Calculated properties

## SiTe2 (P63/mmc)
BEEF-vdW results
energy relative to the octahedral (1T) structure: 219.8 meV/atom